With a mean-field microkinetic model on rev-vdW-DF2 (worse than guessing on published processes), we obtain for thermal ALD of Ru on Ru(10-15) from Ru(PhEt)(chd), then HCOOH (doses: 10 Pa for 2 s then 100 Pa for 10 s, with 5 s purges, PhEt: ethylbenzene, chd: 1,3-cyclohexadiene) (remark: this model missed its lab check; every site acts as a step edge in the model; the precursor already loosens a ligand as it lands; the model has no sink for the precursor's carbon, so any that stays limits growth; by-products leave only because the model's crowding weakens their binding; unlimited, CVD-like growth from an endless supply of gas; not yet steady) a net Ru growth per cycle (100 °C) of 0.26 atoms/nm².